Simulation summary

r2SCAN meta-GGA gives Ti$_5$VC$_4$(100) surface (space group C2/m) a work function of 3.49 eV.
r2SCAN meta-GGA gives the (112) surface of TaCoNiB2 (space group I-4m2) (no spin) a work function of 4.89 eV.